DFT results

1. BN in F-43m: r2SCANh calculated band-gap energy 5.76 eV; vs experimental value: band gap = 6.4 eV (cubic)
2. rock-salt SrSe in Fm-3m: vdW-DF3-opt2 isotropic modulus of rigidity 29.6 GPa, orientation-averaged Young's modulus 73.0 GPa, isotropic Poisson's ratio 0.231, elastic constant C11 109 GPa, elastic constant C12 13.5 GPa, elastic constant C13 13.5 GPa